{"formula": "AgFeO3", "sg": "Pnma", "xc": "r²SCAN+U", "shear modulus G [GPa]": 66, "Young's modulus (Y) [GPa]": 171}
{"formula": "Rb3W2O8", "sg": "P-1", "xc": "DFT (r2SCAN)", "shear modulus G [GPa]": 14, "Young's modulus (Y) [GPa]": 36}
{"formula": "Dy5Co(BO3)6", "sg": "P-3", "xc": "DFT (r2SCAN)", "shear modulus G [GPa]": 64, "Young's modulus (Y) [GPa]": 169}
{"formula": "HfTiNb2C4", "sg": "I-4m2", "xc": "DFT (r2SCAN)", "shear modulus G [GPa]": 212, "Young's modulus (Y) [GPa]": 508}
{"formula": "KAgSe", "sg": "P6_3/mmc", "xc": "r²SCAN+rVV10", "shear modulus G [GPa]": 20, "Young's modulus (Y) [GPa]": 50}
{"formula": "LaBiO3", "sg": "C2/m", "xc": "r²SCAN+U", "shear modulus G [GPa]": 31, "Young's modulus (Y) [GPa]": 79}
{"formula": "In4AlN5", "sg": "C2221", "xc": "DFT (r2SCAN)", "shear modulus G [GPa]": 66, "Young's modulus (Y) [GPa]": 172}
{"formula": "Zr3GeO8", "sg": "I-42m", "xc": "DFT (r2SCAN)", "shear modulus G [GPa]": 64, "Young's modulus (Y) [GPa]": 175}
{"formula": "ZrTa2", "sg": "I4/mmm", "xc": "DFT (r2SCAN)", "shear modulus G [GPa]": 51, "Young's modulus (Y) [GPa]": 136}
{"formula": "Al2Zr2S2F7", "sg": "I4/mmm", "xc": "DFT (r2SCAN)", "shear modulus G [GPa]": 68, "Young's modulus (Y) [GPa]": 171}
{"formula": "Mg4In4SnTe12", "sg": "C2", "xc": "r²SCAN+rVV10", "shear modulus G [GPa]": 13, "Young's modulus (Y) [GPa]": 34}
{"formula": "K2W7S16", "sg": "Pc", "xc": "r²SCAN+rVV10", "shear modulus G [GPa]": 16, "Young's modulus (Y) [GPa]": 40}
{"formula": "KTaW8Se6S12", "sg": "P6_3/mmc", "xc": "r²SCAN+rVV10", "shear modulus G [GPa]": 24, "Young's modulus (Y) [GPa]": 58}
{"formula": "La6AgSb5", "sg": "I4/mmm", "xc": "DFT (r2SCAN)", "shear modulus G [GPa]": 29, "Young's modulus (Y) [GPa]": 74}
{"formula": "SrPt5Ge2", "sg": "Immm", "xc": "DFT (r2SCAN)", "shear modulus G [GPa]": 63, "Young's modulus (Y) [GPa]": 167}
{"formula": "AlGeTe", "sg": "R-3m", "xc": "r²SCAN+rVV10", "shear modulus G [GPa]": 21, "Young's modulus (Y) [GPa]": 52}